First-principles data

According to MACE-MPA-0 (machine-learned potential), V3TiC2P2 (space group P3m1) has an elastic constant C44 of 182.2 GPa, a Poisson's ratio (Hill average) of 0.248, a longitudinal speed of sound in a polycrystal of 8.811 km/s, a transverse speed of sound in a polycrystal of 5.097 km/s and an elastic Debye temperature of 750.9 K.
At the DFT-PBEsol level, Zr3NiCu2Al3 (space group P-62m) shows an energy of formation of -0.55 eV per atom.
At the hybrid DFT (HSE06) level, MgGeP2 (space group I-42d) (-1% biaxial strain in the (100) plane) (remark: without LO-TO splitting) shows a top optical phonon of 397 cm⁻¹.
At the PET-OMat-S (machine-learned potential) level, ordered Si0.5Ge0.1Sn0.4 (space group I-4m2) (at 8 GPa) shows a volume of 23.9 Å³ per atom.
According to hybrid DFT (HSE06), Al2BP2As (space group P3m1) (-1% (10-10) biaxial strain) has a computed smallest direct gap of 2.045 eV.
According to DFT (r2SCAN), the silver tin antimonide Ag4SnSb (space group P4/mmm) (+1.5% biaxial (110) strain at constant perpendicular cell length) has a density of states within about 0.2 eV of the Fermi level of 0.345 states/eV per atom, an energy relative to the unstrained cell of 5.037 meV/atom and a mean in-plane stress, positive in tension of 2.472 GPa.
According to DFT-PBEsol, KMg3ZnPAs2 (space group Pmm2) has a bulk modulus of 31 GPa.
At the spline MEAM (force field) level, open-framework silicon (Si24) (+0.8% axial strain in the [010] direction) shows a lowest optical phonon at the zone centre (negative if imaginary) of 68.11 cm⁻¹.
According to MS1, the scandium indium yttrium nitride Sc3InYN5 (space group R3m) has a volume of 12.4 Å³ per atom.
At the DFT (r2SCAN) level, SrCaMo2O8 (space group I-4) shows a density of 4.473 g/cm³, a mean distance to the nearest neighbour of 1.902 Å, a lattice constant a of 5.332 Å, a lattice constant c of 11.69 Å, a mean distance from Ca to its 8 nearest neighbours of 2.500 Å and a mean distance from Sr to its 8 nearest neighbours of 2.562 Å.
According to AK13, the indium aluminum arsenide InAl2As3 (space group Imm2) (-2.4% (001) biaxial strain) has a computed smallest direct gap of 2.315 eV.
At the PET-OMat-S (machine-learned potential) level, Ir2RhPt (space group Pmm2) shows a shear modulus (Hill average) of 149.3 GPa, a Young's modulus (Hill average) of 381.4 GPa, a Poisson's ratio (Hill average) of 0.278, a longitudinal speed of sound in a polycrystal of 5.005 km/s, a transverse speed of sound in a polycrystal of 2.778 km/s and an elastic Debye temperature of 376.5 K.
At the DFT-PBEsol level, the Zr-Ni compound ZrNi5 (space group Cmmm) (-0.8% axial strain in the [010] direction) shows a lowest optical phonon at the zone centre (negative if imaginary) of 136.2 cm⁻¹.
At the DFT (LDA) level, In2Zn2RhPdTi2 (space group P-4m2) shows a volume of 15.3 Å³ per atom.
According to DFT (r2SCAN), Si5C (space group P-6m2) (-2% axial strain in the [1-100] direction) has a lowest optical phonon at the zone centre (negative if imaginary) of 73.78 cm⁻¹.
According to PET-OMat-S+D3(BJ) (machine-learned potential), RbAgZnS2 (space group C2/c) has a bulk modulus of 45 GPa.
According to PBEsol+U, corundum-type V2O3 (space group R-3c) has a density of states within about 0.2 eV of the Fermi level of 0.076 states/eV per atom, a spin polarisation near the Fermi level of 100 % and a largest spin moment on one atom of 1.927 μB. Experiment gives it an ordered moment of 1.2 μB (for V).
According to DFT (r2SCAN), Sr2HfZrO6 (space group I4/m) has an energy of formation of -3.62 eV per atom.
At the CAM-B3LYP level, Zr2La2O5Te2 (space group I4/mmm) (at 3 GPa) shows a computed band gap of 4.27 eV.
According to HISS, SrNa2SiO4 (space group I-42m) has a volume of 12.9 Å³ per atom.
At the MACE-MPA-0 (machine-learned potential) level, MoGeAs (space group P3212) (remark: without LO-TO splitting) shows a top optical phonon of 178 cm⁻¹.
At the PET-OMat-S (machine-learned potential) level, the Ba-Ca-Au-Ag compound BaCaAuAg (space group F-43m) shows a bulk modulus of 34 GPa.
At the PET-MAD-S 1.6 (machine-learned potential) level, Li4Cs4PoTe3 (space group I4mm) shows a lowest optical phonon at the zone centre (negative if imaginary) of 46.85 cm⁻¹.
According to EAM (force field), full-Heusler AlFe2Ta (+2.4% (110) biaxial strain) has an energy relative to the unstrained cell of 8.980 meV/atom and a mean in-plane stress, positive in tension of 4.054 GPa.